DFT results

harmonic transition-state theory on RPBE//rev-vdW-DF2 predicts that the reaction cyclo[C(C(CH2)2)CCHC(CH3)CHCH]* + O* → cyclo[C(C(CH)(CH2))CCHC(CH3)CHCH]* + OH* on Ru(10-15) has a base-10 logarithm of the per-site forward rate constant in s⁻¹ at 200 °C and unit coverages of -0.1, a base-10 logarithm of the per-site forward rate constant in s⁻¹ at 300 °C and unit coverages of 2.3, a base-10 logarithm of the per-site forward rate constant in s⁻¹ at 400 °C and unit coverages of 3.9 and a log10 of the reverse reaction rate per site in s⁻¹ at unit coverages and 300 °C of 1.4.
harmonic transition-state theory on r2SCAN+rVV10//rev-vdW-DF2 predicts that the reaction MoO(Cp)* → Mo(Cp)* + O* on Mo(110) (remark: the same calculation in rev-vdW-DF2 missed its lab check on barriers; the barrier may be too low, as DFT didn't follow the whole path) has a base-10 logarithm of the forward reaction rate constant in s⁻¹ at 200 °C of 6.8, a base-10 logarithm of the forward reaction rate constant in s⁻¹ at 300 °C of 7.8, a base-10 logarithm of the forward reaction rate constant in s⁻¹ at 400 °C of 8.5 and a log10 of the reverse reaction rate per site in s⁻¹ at unit coverages and 300 °C of 6.9.